Calculated properties

1. Cs₂MgCl₄ (101) (space group Pnma, #62), terminated by a half layer of Cl over a half layer of Cl and CsMg, from the bulk band edges: r2SCAN+rVV10 E_vac − E_CBM 1.80 eV
2. ordered Sc₀.₁₂₅Al₀.₈₇₅N (001) (space group Cm, #8), terminated by Al₂N over N, from the bulk band edges: r2SCAN E_vac − E_CBM 1.81 eV